DFT results

| Compound | Space group | System | Method | Remark | Result |
|---|---|---|---|---|---|
| HfSn2GeO8 | Immm, orthorhombic | - | DFT-PBE | doubtful: it includes the strain energy of another functional's geometry | formation energy -2.06 eV/atom |
| Zr3NbC4 (zirconium niobium carbide) | R-3m, rhombohedral | neutral Nb antisite on the Zr site (Nb_Zr) (site 2 of 2), 32 atoms per supercell, pure elements as reference | DFT-PBE | doubtful: it includes the strain energy of another functional's geometry | formation energy 0.38 eV |
| ordered Hf0.5Ti0.5N | P-6m2, hexagonal | - | MACE-MPA-0 (machine-learned potential) | - | lowest optical phonon at the zone centre (negative if imaginary) 179.7 cm⁻¹ |
| ordered InSe0.5S0.5 | R3m, rhombohedral | freestanding sheet, 3L | PBE+D3(BJ) | doubtful | electron affinity 5.05 eV |